DFT results

| formula | space group | system | functional | remark | defect formation energy [eV] |
|---|---|---|---|---|---|
| Hg2Cd4Se5Te | Cm, No. 8 | neutral tellurium on the selenium site (TeSe) (site 5 of 5), 36-atom cell, from the pure elements | r²SCAN-L | doubtful: it includes the strain energy of another functional's geometry | 0.41 |